At the LAK on r²SCAN geometries level, an O atom (bonded to 3 In and 1 Zn; 2.54 Å from the defect) at an O vacancy holding two H (charge +2; as one H on metal and a hydroxyl; the missing O was bonded to 2 In, 1 Ga and 1 Zn; nearest metals Ga at 2.0 Å, In at 2.2 Å, Zn at 2.5 Å, In at 2.5 Å and Zn at 3.2 Å) in glassy InGaZnO4 (remark: such values missed their lab check; a learned potential made the glass) shows a C_Q (e²qQ/h) of ¹⁷O of -1.94 MHz.